{"compound": "FeRhNi2", "space_group": "P4/mmm", "method": "PET-OMat-S (machine-learned potential)", "ΔEf [eV/atom]": -0.1}
{"compound": "Cu₆In₂Pd₆Sn", "space_group": "No. 12", "method": "r2SCAN", "mean Sn–neighbor distance (12 nearest neighbors) [angstrom]": 2.763, "mean In–neighbor distance (12 nearest neighbors) [angstrom]": 2.768}
{"compound": "Cl₆KNiRh", "space_group": "No. 149", "system": "neutral Rh self-interstitial, 27-atom host supercell", "method": "TM", "remark": "doubtful", "total spin moment per cell [μ_B]": 5, "maximum local spin moment [μ_B]": 1.527}
{"compound": "BaPtSn₃", "space_group": "No. 107", "system": "neutral Pt on the Sn site (9-fold site), vs. pure elements, 25 atoms/cell", "method": "rev-vdW-DF2", "remark": "doubtful: it includes the strain energy of another functional's geometry", "energy of formation [eV]": -0.1}
{"compound": "Ca₄IrPtRh₂Si₄", "space_group": "No. 6", "method": "TPSS", "remark": "doubtful: it includes the strain energy of another functional's geometry", "ΔEf [eV/atom]": -0.8}
{"compound": "Sr2AuZn3", "space_group": "Imm2", "method": "PBEsol", "density of states N(E) averaged over approximately EF ± 0.4 eV [states/eV per atom]": 0.612}
{"compound": "BaCo₄P₄Y", "space_group": "No. 123", "system": "(101) slab, 3.5 Å thick film", "method": "PBEsol", "average distance from each atom to its closest neighbor [angstrom]": 2.285, "film thickness (nucleus to nucleus) [angstrom]": 3.415, "shortest interatomic contact [angstrom]": 2.097}
{"compound": "rock-salt stannous selenide", "system": "neutral Li interstitial defect, 32-atom host supercell", "method": "r2SCAN", "largest host-atom relaxation distance [angstrom]": 0.328}
{"compound": "Ru2Si", "space_group": "Pnma", "system": "(010) surface, 8.0 Å film", "method": "HSE06", "density of states N(E) averaged over approximately EF ± 0.2 eV [states/eV per atom]": 0.338}
{"compound": "AgAl₄", "space_group": "No. 139", "system": "(101) slab, 8.5 Å thick film", "method": "PBEsol", "theoretical electronic band gap [eV]": 0.0}
{"compound": "Mg₂ScSn₃", "space_group": "No. 65", "system": "(010) slab, 14.3 Å thick film", "method": "BEEF-vdW", "work function Φ [eV]": 4.0}
{"compound": "InZn₅Zr₆", "space_group": "No. 71", "system": "(001) slab, 19.6 Å thick film", "method": "HSE06", "density of states N(E) averaged over approximately EF ± 0.2 eV [states/eV per atom]": 0.567}